First-principles data

BaCaMgSb2 (Cmc2_1, No. 36); HSE06; theoretical band-gap energy: 0.76 eV
C7NBrF4 (Pna2_1, No. 33); r²SCAN+rVV10; carbon 2p occupation number per atom: 2.4; normalized first moment of the occupied C 2p projected density of states about the VBM: -5.56 eV; nitrogen 2p occupation number per atom: 3.5; normalized first moment of the occupied N 2p projected density of states about the VBM: -3.02 eV; bromine 4p occupation number per atom: 4.9; normalized first moment of the occupied Br 4p projected density of states about the VBM: -2.16 eV